First-principles data

1. free-standing (100) nanosheet of β-Ga2O3 (C2/m) containing 6 layers of cations, indices based on a 12.2 × 3.0 × 5.8 Å unit cell, 2×1 supercell, coverage of 4 H2O per 35 Å² on each side: r2SCAN+rVV10 (remark: not checked against measurements) energy relative to the bulk β (C2/m) phase and free H2O at 0 K -122.7 meV per cation